Computed values

r2SCAN meta-GGA gives H trapped at a vacancy of Si in cobalt disilicide (CoSi$_{2}$) (Fm$\bar{3}$m, #225) (1 Si and 2 Co around the hydrogen atom) a H vibrational energy ħω (lowest of three modes, frozen host lattice) of 53 meV, an intermediate ħω of the three localized H modes in a rigid host lattice of 131 meV and a highest vibrational mode energy ħω of H (host atoms fixed) of 141 meV.